DFT results

MACE-MPA-0 (machine-learned potential) predicts that InCa2SbO6 (C2/m) (+1.6% biaxial strain in the (100) plane, other dimensions held) has an energy relative to the unstrained cell of 6.820 meV/atom and a mean in-plane stress, positive in tension of 5.009 GPa.
MACE-MPA-0 (machine-learned potential) predicts that TiCuB (Cmcm) (-2.25% biaxial strain in the (001) plane) has an energy relative to the unstrained cell of 11.43 meV/atom and a mean in-plane stress, positive in tension of -7.832 GPa.